Computed values

At the DD-r2SCANH with spin-orbit coupling level, pre-perovskite PbTiO3 (space group I4/m) shows a computed band gap of 3.99 eV.
At the r2SCAN meta-GGA level, Ag7Cd4AuSi4S16 (space group I-4) shows a density of 4.73 g/cm³, an energy above competing phases of 33 meV/atom and a cohesive energy of 3.47 eV/atom.
At the a hydrogen-like model (on r2SCAN+rVV10's band mass) level, sodium substituting for cadmium in Cd7ZnTe8 (space group F-43m) (remark: a hydrogen-like estimate) shows a defect's acceptor level, above the valence-band top of 0.08 eV and a defect's deepest level, from the nearer band edge of 0.08 eV.
At the r2SCAN+D4 level, the (411) surface plane of HgAs2 (space group I4122) shows a surface energy of 0.43 J/m2.
At the r2SCAN+rVV10 level, the (11-1) surface plane of ZrMoO4 (space group P2/c) shows a surface energy of 1.34 J/m2.
At the r2SCAN meta-GGA level, the (0001) surface of Sr2Rh3Cu (space group R-3m) shows a work function of 2.29 eV.
At the DD-RSH-CAM with spin-orbit coupling level, Mg3ZnTe4 (space group P-43m) shows a computed band gap of 3.17 eV.
At the HSE06 hybrid DFT level, Sn2(BF4)F3 (space group Pnma) shows a computed least direct gap of 5.41 eV and a computed band gap with spin-orbit coupling of 5.37 eV.
At the r2SCAN meta-GGA level, Si in dilute solid solution in Hf3InN (space group Cmcm) shows a heat of solution of Si of -1.41 eV, a heat of solution of Si at saturation of 0.64 eV and a change of volume by one atom of Si of -9.2 Å³.
At the r2SCAN+rVV10 level, La2GaN3 (space group C2/c) shows a shear modulus of 67 GPa and a Young's modulus of 173 GPa.
According to r2SCAN meta-GGA, YP3O9 (space group Cc) has a shear modulus of 27 GPa and a Young's modulus of 65 GPa.
At the r2SCAN meta-GGA level, rock-salt ScN (space group Fm-3m) shows an energy of formation of -2.18 eV/atom. In the lab, ScN (Fm-3m) shows a formation enthalpy of -75 kcal/mol, or -1.63 eV/atom (298 K).
According to r2SCAN+rVV10, Ta2Pd3Se8 (space group Pbam) has a density of 7.48 g/cm³, an energy above competing phases of -40 meV/atom and a cohesive energy of 4.67 eV/atom.
At the DFT-LDA level, the (10-12) surface plane of ZnTi4N3 (space group P63/mmc) shows a surface energy of 2.22 J/m2.
At the HSE06 hybrid DFT level, BaBi3 (space group C2/m) shows a computed band gap of 0.00 eV.
According to r2SCAN meta-GGA, SrCo12O19 (space group P63/mmc) has a bulk modulus of 228 GPa.